First-principles data

crystal	space group	system	method	result
Ca1 Ga1 Ir1 Sn1	Cmc21, No. 36	-	r2SCAN meta-GGA	near-Fermi-level density of states (DOS, window half-width ≈ 0.2 eV) 0.449 states/eV per atom
Hg3 Mg1 Se4	Pc, No. 7	-	DFT (PBEsol)	volume 28 Å^3/atom
Ag2PdAu9	C2/m	-	HISS	near-Fermi-level density of states (DOS, window half-width ≈ 0.4 eV) 0.238 states/eV per atom
Ag2 Au1 Cu5	Amm2, No. 38	at 10 GPa	r2SCAN meta-GGA	first-shell Cu bond distance (max.) 2.706 angstrom; volume strain εV -5.786 %